First-principles data

With r2SCAN+rVV10, we obtain for MgSn3Se4 in R-3m a L* of 80, an a* of -4, a CIE b* of -2 and a metric chroma C*$_{ab}$ of 5.